the reaction H2O* → OH* + H* on Mo(110) precovered with 10.7 O per nm², 1.12 nm² cell by harmonic transition-state theory on r²SCAN+rVV10//rev-vdW-DF2 (remark: the same calculation in rev-vdW-DF2 missed its lab check on clean surfaces' barriers; the layer has a lower arrangement that the search missed; counts from the reactant's rearranged layer; any barrier to entering the layer is left out) => log10 of the probability of reaction per impinging gas molecule at 300 °C, provided the layer does not block it -1.4
aqueous-phase oxidative attack of H2O2 on the Ge–Ge bond of a GeHF2-GeH3 cluster representing germanium, 3 further explicit waters, etchant at 1 mol/L, multistep oxidation by PBE0-D3(BJ)/SMD//B3LYP-D4 (remark: this method missed its lab check; the change with temperature is unreliable; ωB97M-V's barriers for Ge and SiGe are far above those from measured etch rates) => log10 of the per-bond transition state theory rate in s⁻¹ at 80 °C in 1 M etchant -4.2
cleavage of the Si–N bond of the silicon nitride cluster model Si(NH2)2F-NHSiH3 by HF in aqueous solution, no further explicit waters, etchant at 1 mol/L, associative path by B3LYP-D4/C-PCM (remark: this method missed its lab check; probably overstates the barrier, as another protonated group would leave first; ωB97M-V's Si-N barriers are far below those from measured etch rates) => rise in G at 25 °C evaluated between the same two points as the ωB97M-V barrier 105.4 kJ mol⁻¹
gallium antimonide (F-43m), shear displacement of 1/2[1-10] across the (111) slip plane, in the shuffle set by PBEsol on r²SCAN geometries (remark: not checked against measurements) => unstable stacking fault energy γ_usf with relaxation only normal to the slip plane 871 mJ/m²
PF3⁺ + Ir(CO) + 2e⁻ fragmentation channel of gas-phase Ir(CO)(PF3) under electron impact by r²SCAN-D4//ωB97X-D3(BJ) (remark: not checked against measurements) => thermochemical threshold at 0 K 12.97 eV
NH2/NH-terminated amorphous Si3N4 (4.3 NH2/nm², 4.3 NH/nm²), reaction N-H* + HfCl4 → N-HfCl3* + HCl at a full inhibitor layer of acetylacetone (enol) (bound by Hacac + NH2* → C5H7O2* + NH3; 3.4 per nm²), less one molecule per cell,, 1.16 nm² cell, gas at 10 Pa by transition-state theory on ωB97M-V//r²SCAN+rVV10 (remark: not checked against measurements; from a constrained structure, not a true saddle; its edge-sharing tetrahedra may be unusually reactive; one patch of a glass that a learned potential made; the slab has a lower form; with estimated vibrations) => Arrhenius parameter E_a for the rate constant from the adsorbed state at 250 °C 1.12 eV, log k (base 10, k in s⁻¹) for the surface reaction from the adsorbed state at 250 °C 2.3, log10 of the reaction probability at 250 °C -4.6
CH3CHNCH3(ads) on Cu(111) by rev-vdW-DF2 (remark: this method missed its lab check) => energy of adsorption (negative = exothermic) -0.72 eV, energy of formation from CH4(g), NH3(g) and H2(g) 2.74 eV
Al–Rb pair (neutral atoms, isolated), lowest electronic state found, head-on collision, by centre-of-mass energy by scalar-relativistic CCSD(T) (remark: not checked against measurements) => classical turning point at 1000 eV 0.502 Å, classical turning point at 3000 eV 0.3268 Å
cubic Y2O3 (Ia-3), interstitial Pd by r2SCAN meta-GGA => Bader charge on Pd for defect charge state q = +4 1.22 e, Bader charge on Pd for defect charge state q = +3 0.95 e, Bader charge on Pd for defect charge state q = +1 0.35 e, Bader charge on Pd for defect charge state q = 0 -0.14 e, Bader charge on Pd for defect charge state q = -2 -1.03 e, Bader charge on Pd for defect charge state q = -3 -1.06 e
tetragonal (P42/nmc) HfO2 with Zn on 9.38% of the cation sites and compensating vacancies on 4.69% of the O sites, stress-free, one quasi-random Hf29Zn3O61 cell by DFT (PBEsol) (remark: not checked against measurements; the tetragonal cell is distorted, and is tetragonal only on average) => shortest cell edge in the pseudocubic setting 5.062 Å, intermediate pseudocubic lattice parameter 5.073 Å, longest pseudocubic lattice constant 5.094 Å
amorphous mixed oxide of indium, gallium and zinc in the atomic proportions 2:3:1, In atom (bonded to 5 O; 3.18 Å from the defect) at interstitial H (charge -1; as a hydroxyl; nearest metals Zn at 2.5 Å, Ga at 2.6 Å, In at 2.8 Å, In at 2.9 Å and In at 3.0 Å) by HSE06 on r²SCAN geometries (remark: such values missed their lab check, which had only other elements; a learned potential made the glass; metals trap two of the electrons, and in HSE06 such forms are almost never as stable as charge +1; includes a lasting rearrangement of the glass) => ¹¹⁵In quadrupolar coupling constant C_Q -335 MHz
m-hafnia, nitrogen interstitial defect (N_i), net spin 0 μB at charge +1 and 1 μB at charge 0, in a metastable form at charge +1 by DD-r²SCAN (remark: a lower electronic state was found; such values missed their lab check) => Franck–Condon energy E_FC in final charge state +1, from the ground-state geometry of initial charge state 0 2.17 eV